First-principles data

MgPd2In (Fm-3m) by r2SCAN -> magnetization M 0.00 μB per atom
Ru<sub>2</sub>Ba<sub>5</sub>O<sub>9</sub>Br<sub>2</sub> (P6<sub>3</sub>/mmc) by r²SCAN+rVV10 -> bulk modulus 44 GPa
NaNiCrF6 (R3) by PBE -> volume per atom 12.8 A^3/atom
K<sub>2</sub>CuTaSe<sub>4</sub> (Fddd, orthorhombic) by r²SCANh -> calculated energy band gap 2.35 eV
La2YbO4I (P4/mmm) by r2SCAN -> maximum on-site magnetic moment 0.87 Bohr magnetons, net magnetization 0.00 T, energetic preference for ferromagnetism over the lowest-lying alternative ordering -5 meV per magnetic atom
Tl<sub>3</sub>Gd (Pm-3m) by r2SCAN -> E<sub>form</sub> -0.30 eV per atom; vs measured: formation enthalpy -35.22 kcal/mol (AuCu3 type, 298 K, DTA)
MnMg<sub>2</sub>SrH<sub>8</sub> (P-3m1) by r2SCAN -> maximum on-site magnetic moment 0.75 Bohr magnetons, net magnetization 0.00 T, energetic preference for ferromagnetism over the lowest-lying alternative ordering -2 meV per magnetic atom
Ba3Pt3F16 (P-1) by HSE06 -> calculated energy band gap 3.12 eV